Calculated properties

At the DFT-r2SCAN level, an O vacancy decorated with 2 H atoms close to the a-Al$_2$O$_3$/bixbyite-In$_2$O$_3$(001) interface (5.2 Å into the amorphous Al2O3 from interface 1) (remark: one site in one model; a nearby site is lower; a lower state of another sort isn't counted; a lower structure may be missing; the passivant doesn't stay bonded at the defect; binding against interstitial H probably comes from the glass's unlike sites, not an attraction; includes a wider rearrangement of the stack; not checked against measurements) shows a binding energy (positive if bound) relative to 2 separate atoms of interstitial H 4.9 Å into the amorphous Al2O3 (Fermi level at mid-gap of bixbyite In2O3) of 1.16 eV.